Simulation summary

r²SCAN gives Sc$_{12}$Cu$_{5}$Sn (Immm) a Fermi-level DOS projected onto Sc 3d orbitals (per eV per Sc atom) of 0.70, a Fermi-level DOS projected onto Cu 3d orbitals (per eV per Cu atom) of 0.093, a Fermi-level DOS projected onto Sn 5s orbitals (per eV per Sn atom) of 0.012 and a Fermi-level DOS projected onto Sn 5p orbitals (per eV per Sn atom) of 0.12.